compound & symmetry & method & result \\
\hline
Tl$_3$VS$_4$ (thallium vanadium sulfide) & I$\bar{4}$3m, no. 217 & r2SCAN+rVV10 & elastic constant C$_{11}$ 60.6 GPa; elastic constant C$_{12}$ 14.7 GPa; elastic constant C$_{44}$ 3.9 GPa \\
Y4BCl5 & C2/m & r2SCAN+rVV10 & 4d-projected local density of states at the Fermi level per eV per yttrium atom 0.77; 2p-projected local density of states at the Fermi level per eV per boron atom 0.085; 3p-projected local density of states at the Fermi level per eV per chlorine atom 0.036 \\
C$_{10}$H$_{11}$BrO & P2$_1$, no. 4 & r2SCAN+rVV10 & minimum hydrogen–oxygen bond distance d$_{min}$ 0.98 Å; minimum carbon–hydrogen bond distance d$_{min}$ 1.08 Å; d$_{NN}$(C–C) 1.39 Å; minimum carbon–bromine bond distance d$_{min}$ 1.99 Å \\
Ca6SnGe2 & Immm & DFT (r2SCAN) & number of 4p electrons per germanium atom in filled states 4.1; centroid of the occupied Ge 4p PDOS (E$_F$ = 0) -1.99 eV \\
AgCl$_6$CoPu & P$\bar{3}$1c, no. 163 & r2SCAN+U & EFG V$_{zz}$ (Cl) -7.88 ×10²¹ V/m²; chlorine electric field gradient (EFG) asymmetry parameter 0.74; magnitude of e²qQ/h at the Cl site 15.6 MHz; maximum chlorine nuclear quadrupole resonance (NQR) frequency 8.46 MHz \\
DyFMoO$_4$ & P2$_1$/c, no. 14 & DFT (r2SCAN) & m$_h$* at 20° from [101] 2.2 m0; hole mass along the b-axis 2.8 m0; m$_h$* at 5° from [10$\bar{1}$] 24 m0 \\
CaCu3Ga2Nb2O12 & Pn-3 & r2SCAN+U & number of 4d electrons per niobium atom in filled states 2.5; occupied Nb 4d band center relative to the valence band maximum -4.07 eV; number of 2p electrons per oxygen atom in filled states 5.0; occupied O 2p band center relative to the valence band maximum -2.71 eV \\
La2PtAgZn & P21/m & DFT (r2SCAN) & elastic constant C$_{46}$ -0.7 GPa \\
CuHfNiSi$_2$ & I$\bar{4}$m2, no. 119 & DFT (r2SCAN) & number of 5d electrons per hafnium atom in filled states 3.3; centroid of the occupied Hf 5d PDOS (E$_F$ = 0) -3.03 eV; number of 3d electrons per nickel atom in filled states 8.9; centroid of the occupied Ni 3d PDOS (E$_F$ = 0) -2.52 eV; number of 3d electrons per copper atom in filled states 9.7; centroid of the occupied Cu 3d PDOS (E$_F$ = 0) -4.33 eV \\
Cd$_3$Cl$_8$Cs$_2$ & C2/m, no. 12 & hybrid DFT (HSE06) & computed VBM–CBM gap 5.03 eV \\
BaLaPd2 & P21/m & DFT (r2SCAN) & number of 5p electrons per barium atom in filled states 6.0; centroid of the occupied Ba 5p PDOS (E$_F$ = 0) -14.05 eV; number of 5d electrons per lanthanum atom in filled states 2.1; centroid of the occupied La 5d PDOS (E$_F$ = 0) -2.37 eV; number of 4f electrons per lanthanum atom in filled states 0.2; centroid of the occupied La 4f PDOS (E$_F$ = 0) -2.50 eV \\
Au$_4$BaLa & P6/mmm, no. 191 & DFT (r2SCAN) & G-modulus 13.5 GPa; modulus of elasticity 37.8 GPa; ν 0.40; density ρ 11.1 g/cm³; bulk modulus (K) 56.0 GPa; A$_U$ 1.4 \\